Computed values

Calculations on Pd at the Ir position in hexagonal Al₃Ir (No. 194) (5.56% Pd) with HISS yield a density of states within about 0.4 eV of the Fermi level of 0.161 states/eV per atom.
Calculations on Sb at the Ta position in AlB2-type tantalum diboride (No. 191) (6.25% Sb) with BEEF-vdW yield a density of states within about 0.4 eV of the Fermi level of 0.329 states/eV per atom.
With DFT (r2SCAN), we obtain for Mn substituting for Cu in Cu (Fm-3m) (6.25% Mn) a density of states within about 0.4 eV of the Fermi level of 0.315 states/eV per atom, a spin polarisation near the Fermi level of -11.14 %, a net spin moment of the cell of 4.269 μB and a largest spin moment on one atom of 3.958 μB.
Calculations on Ta3WCo8 (P3m1) with hybrid DFT (HSE06) yield a density of states within about 0.4 eV of the Fermi level of 0.749 states/eV per atom.
Calculations on Rb2TcCl6 (Fm-3m) with HLE17 yield a density of states within about 0.4 eV of the Fermi level of 0.903 states/eV per atom.
With vdW-DF3-opt1, we obtain for Pb at the Ti position in cubic NbTiBa₂O₆ (No. 225) (1 in 4) a density of states within about 0.4 eV of the Fermi level of 0.124 states/eV per atom.
Calculations on Bi2Te3-type diindium tritelluride with optB88-vdW yield a density of states within about 0.4 eV of the Fermi level of 0.402 states/eV per atom.
Calculations on monoclinic ZnRhCa (No. 12) with DFT (PBEsol) (remark: doubtful: it relaxed to a cell whose proportions differ from the given one's by over 8%) yield a density of states within about 0.4 eV of the Fermi level of 0.569 states/eV per atom.
Calculations on the neutral In vacancy (12-fold site) in tetragonal In₃MoZr₄ (No. 123) (32-atom cell) with hybrid DFT (HSE06) yield a density of states within about 0.4 eV of the Fermi level of 0.471 states/eV per atom.
Calculations on orthorhombic PtTi₅ (No. 65) with MS-B86bl yield a density of states within about 0.4 eV of the Fermi level of 1.270 states/eV per atom.
With hybrid DFT (HSE06), we obtain for tetragonal InPd₄La₂Ge₃ (No. 115) a density of states within about 0.4 eV of the Fermi level of 0.459 states/eV per atom.
With DFT (r2SCAN), we obtain for Cr at the In position (6-fold site) in trigonal In₃Pt₂ (No. 164) (1 in 18) a density of states within about 0.4 eV of the Fermi level of 0.261 states/eV per atom, a spin polarisation near the Fermi level of 14.65 %, a net spin moment of the cell of 4.13 μB and a largest spin moment on one atom of 3.780 μB.
With DFT (PBEsol), we obtain for a neutral Co-on-As antisite (site 2 of 3) in La2Co3PtAs4 (P-4m2) (30-atom cell) a density of states within about 0.4 eV of the Fermi level of 0.645 states/eV per atom, a spin polarisation near the Fermi level of -12.25 %, a net spin moment of the cell of 5.873 μB and a largest spin moment on one atom of 1.489 μB.
With r²SCAN+D3(BJ)-ATM, we obtain for monoclinic AlGa₃N₃As (No. 8) a density of states within about 0.4 eV of the Fermi level of 0.052 states/eV per atom.
Calculations on monoclinic CuIr₃ (No. 12) with DFT-LDA yield a density of states within about 0.4 eV of the Fermi level of 0.932 states/eV per atom.
With hybrid DFT (HSE06), we obtain for Sn at the In position in monoclinic InLa₃Mg₂ (No. 12) (1 in 4) a density of states within about 0.4 eV of the Fermi level of 0.743 states/eV per atom.
Calculations on cubic Ni₂LiSi (No. 225) with MS-PBEl yield a density of states within about 0.4 eV of the Fermi level of 0.550 states/eV per atom.
With DFT-LDA, we obtain for In at the Ga position in orthorhombic AlGa₂Ca₅ (No. 69) (1 in 8) a density of states within about 0.4 eV of the Fermi level of 0.874 states/eV per atom.
With DFT (r2SCAN), we obtain for Si at the In position (site 8 of 8) in triclinic GaIn₄Mg₂ (No. 1) (1 in 16) a density of states within about 0.4 eV of the Fermi level of 0.385 states/eV per atom.
With BLYP, we obtain for a neutral Mg vacancy in MgGa2 (Fd-3m) (48-atom cell) (remark: doubtful) a density of states within about 0.4 eV of the Fermi level of 0.448 states/eV per atom.
Calculations on tetragonal In₂AgNb (No. 123) with r²SCAN+D3(BJ) yield a density of states within about 0.4 eV of the Fermi level of 0.311 states/eV per atom.
With DFT (r2SCAN), we obtain for the neutral P vacancy (next to 6 Hf and 3 Ti) in trigonal TiHfP (No. 157) (27-atom cell) a density of states within about 0.4 eV of the Fermi level of 0.654 states/eV per atom.
With DFT (r2SCAN), we obtain for rhombohedral CrTi₃CN₃ (No. 160) a density of states within about 0.4 eV of the Fermi level of 0.301 states/eV per atom, a spin polarisation near the Fermi level of -18.25 % and a largest spin moment on one atom of 2.662 μB.
Calculations on tetragonal CuPbAsF (No. 129) with MS-PBEl yield a density of states within about 0.4 eV of the Fermi level of 0.321 states/eV per atom.